Calculated properties

With vdW-DF2, we obtain for tBuNH2 adsorbed on Ir(111), with a quarter layer of O in fcc hollows (2×2) (associative (non-dissociative) adsorption at 0.98 nm⁻²) a shortest adsorbate–surface N–Ir distance of 2.32 Å.